Calculations on the first transition state in the aqueous cleavage of the Ti-O bond of Ti(OSiH3)2(OH)-OSiH3 (a cluster model of a silicate of Ti) by F⁻ (3 further explicit waters, etchant at 1 mol/L, a path on which the metal first binds the new group; at this point: Ti-F forms) with ωB97M-V/SMD//B3LYP-D4 yield a Ti-O Wiberg bond order (bond to the leaving group) of 0.97, an intrinsic atomic orbital charge on the central Ti of 1.49 e, an intrinsic atomic orbital charge on the leaving O of -0.86 e and a Ti-F Wiberg bond order (forming bond) of 0.06.